According to r2SCAN, N incorporated on the O sublattice adjacent to N incorporated on the O sublattice in rutile germanium oxide (charge-state-specific ground-state geometry) (remark: not checked against measurements) has a defect relaxation volume in charge state -1 at EF = E_VBM of 4.8 Å3 and a trace of the relaxation volume tensor for q = -1, EF at the CBM of -3.4 Å3.